Simulation summary

Ba3GaN3 (P21/c), temperature: 900, bands: hse06, carriers: electrons, doping: 19 by AMSET without the carriers' screening of phonons (r2SCAN's bands fitted to HSE06's, with spin-orbit coupling) => AMSET-predicted Seebeck coefficient α at 900 K for 10¹⁹ cm⁻³ electron doping -530 uV/K, (S²σ)_max (n-type, T = 900 K, AMSET) 3.3 μW/(cm K²), (S²σ)_max along the best-performing axis (n-type, T = 900 K, AMSET) 5.3 μW/(cm K²), best-to-worst-axis S²σ ratio at 900 K from AMSET, at the electron concentration that maximizes the best-axis S²σ 3.3, maximum n-type thermoelectric figure of merit at 900 K for an assumed κ_L 0.27
Pb3Cd2O8 (P63mc), temperature: 900, bands: hse06, carriers: electrons, doping: 19 by AMSET without the carriers' screening of phonons (r2SCAN's bands fitted to HSE06's, with spin-orbit coupling) => AMSET-predicted Seebeck coefficient α at 900 K for 10¹⁹ cm⁻³ electron doping -238 uV/K, (S²σ)_max (n-type, T = 900 K, AMSET) 3.5 μW/(cm K²), (S²σ)_max along the best-performing axis (n-type, T = 900 K, AMSET) 3.8 μW/(cm K²), best-to-worst-axis S²σ ratio at 900 K from AMSET, at the electron concentration that maximizes the best-axis S²σ 1.3, maximum n-type thermoelectric figure of merit at 900 K for an assumed κ_L 0.24
Mo4SiO8 (F-43m), temperature: 900, bands: hse06, carriers: electrons, doping: 19 by AMSET without the carriers' screening of phonons (r2SCAN's bands fitted to HSE06's, with spin-orbit coupling) => AMSET-predicted Seebeck coefficient α at 900 K for 10¹⁹ cm⁻³ electron doping -509 uV/K, (S²σ)_max (n-type, T = 900 K, AMSET) 14.0 μW/(cm K²), (S²σ)_max along the best-performing axis (n-type, T = 900 K, AMSET) 14.0 μW/(cm K²), best-to-worst-axis S²σ ratio at 900 K from AMSET, at the electron concentration that maximizes the best-axis S²σ 1.0, maximum n-type thermoelectric figure of merit at 900 K for an assumed κ_L 0.87
BaPd2O3 (I41/amd), temperature: 900, bands: hse06, carriers: electrons, doping: 19 by AMSET without the carriers' screening of phonons (r2SCAN's bands fitted to HSE06's, with spin-orbit coupling) => AMSET-predicted Seebeck coefficient α at 900 K for 10¹⁹ cm⁻³ electron doping -566 uV/K, (S²σ)_max (n-type, T = 900 K, AMSET) 6.6 μW/(cm K²), (S²σ)_max along the best-performing axis (n-type, T = 900 K, AMSET) 9.3 μW/(cm K²), best-to-worst-axis S²σ ratio at 900 K from AMSET, at the electron concentration that maximizes the best-axis S²σ 1.8, maximum n-type thermoelectric figure of merit at 900 K for an assumed κ_L 0.48
sulvanite-type copper vanadium telluride (P-43m), temperature: 900, bands: hse06, carriers: electrons, doping: 19 by AMSET without the carriers' screening of phonons (r2SCAN's bands fitted to HSE06's, with spin-orbit coupling) => AMSET-predicted Seebeck coefficient α at 900 K for 10¹⁹ cm⁻³ electron doping -582 uV/K, (S²σ)_max (n-type, T = 900 K, AMSET) 46.0 μW/(cm K²), (S²σ)_max along the best-performing axis (n-type, T = 900 K, AMSET) 46.0 μW/(cm K²), best-to-worst-axis S²σ ratio at 900 K from AMSET, at the electron concentration that maximizes the best-axis S²σ 1.0, maximum n-type thermoelectric figure of merit at 900 K for an assumed κ_L 2.16
molybdic anhydride (Pc), temperature: 900, bands: hse06, carriers: electrons, doping: 19 by AMSET without the carriers' screening of phonons (r2SCAN's bands fitted to HSE06's, with spin-orbit coupling) => AMSET-predicted Seebeck coefficient α at 900 K for 10¹⁹ cm⁻³ electron doping -569 uV/K, (S²σ)_max (n-type, T = 900 K, AMSET) 8.6 μW/(cm K²), (S²σ)_max along the best-performing axis (n-type, T = 900 K, AMSET) 12.2 μW/(cm K²), best-to-worst-axis S²σ ratio at 900 K from AMSET, at the electron concentration that maximizes the best-axis S²σ 2.4, maximum n-type thermoelectric figure of merit at 900 K for an assumed κ_L 0.57
Ba2ZrTe2Se2 (Pbam), temperature: 900, bands: hse06, carriers: electrons, doping: 19 by AMSET without the carriers' screening of phonons (r2SCAN's bands fitted to HSE06's, with spin-orbit coupling) => AMSET-predicted Seebeck coefficient α at 900 K for 10¹⁹ cm⁻³ electron doping -453 uV/K, (S²σ)_max (n-type, T = 900 K, AMSET) 5.6 μW/(cm K²), (S²σ)_max along the best-performing axis (n-type, T = 900 K, AMSET) 16.6 μW/(cm K²), best-to-worst-axis S²σ ratio at 900 K from AMSET, at the electron concentration that maximizes the best-axis S²σ 565.9, maximum n-type thermoelectric figure of merit at 900 K for an assumed κ_L 0.41
YCuZnAs2 (P3m1), temperature: 900, bands: hse06, carriers: electrons, doping: 19 by AMSET without the carriers' screening of phonons (r2SCAN's bands fitted to HSE06's, with spin-orbit coupling) => AMSET-predicted Seebeck coefficient α at 900 K for 10¹⁹ cm⁻³ electron doping -140 uV/K, (S²σ)_max (n-type, T = 900 K, AMSET) 66.4 μW/(cm K²), (S²σ)_max along the best-performing axis (n-type, T = 900 K, AMSET) 95.2 μW/(cm K²), best-to-worst-axis S²σ ratio at 900 K from AMSET, at the electron concentration that maximizes the best-axis S²σ 7.9, maximum n-type thermoelectric figure of merit at 900 K for an assumed κ_L 1.74
Ba3AlN3 (P21/c), temperature: 900, bands: hse06, carriers: electrons, doping: 19 by AMSET without the carriers' screening of phonons (r2SCAN's bands fitted to HSE06's, with spin-orbit coupling) => AMSET-predicted Seebeck coefficient α at 900 K for 10¹⁹ cm⁻³ electron doping -551 uV/K, (S²σ)_max (n-type, T = 900 K, AMSET) 3.3 μW/(cm K²), (S²σ)_max along the best-performing axis (n-type, T = 900 K, AMSET) 6.5 μW/(cm K²), best-to-worst-axis S²σ ratio at 900 K from AMSET, at the electron concentration that maximizes the best-axis S²σ 4.9, maximum n-type thermoelectric figure of merit at 900 K for an assumed κ_L 0.27
silicon sesquitelluride (C2/c) by AMSET without the carriers' screening of phonons (r2SCAN's bands fitted to HSE06's, with spin-orbit coupling) => AMSET-predicted Seebeck coefficient α at 900 K for 10¹⁹ cm⁻³ electron doping -553 uV/K, polar optical phonon scattering rate of electrons in the pure crystal at 900 K 108.0 per ps
Cu3TaTe2Se2 (F-43m), temperature: 900, bands: hse06, carriers: electrons, doping: 19 by AMSET without the carriers' screening of phonons (r2SCAN's bands fitted to HSE06's, with spin-orbit coupling) => AMSET-predicted Seebeck coefficient α at 900 K for 10¹⁹ cm⁻³ electron doping -549 uV/K, (S²σ)_max (n-type, T = 900 K, AMSET) 10.5 μW/(cm K²), (S²σ)_max along the best-performing axis (n-type, T = 900 K, AMSET) 10.5 μW/(cm K²), best-to-worst-axis S²σ ratio at 900 K from AMSET, at the electron concentration that maximizes the best-axis S²σ 1.0, maximum n-type thermoelectric figure of merit at 900 K for an assumed κ_L 0.79